Formula; Space group; System; Method; Average nearest-neighbor distance ⟨d_NN⟩ [Å]; Height difference between the highest and lowest nuclei in the film [Å]; Separation of the closest pair of atoms [Å]
monoclinic AsNiTi2; P21/m, #11; (010) slab, t_film = 3.6 Å; DFT (r2SCAN); 2.363; 2.354; 2.295
hexagonal La3NiRh2Sn3; P-62m, #189; (10-10) slab, t_film = 19.4 Å; DFT (r2SCAN); 2.844; 18.15; 2.695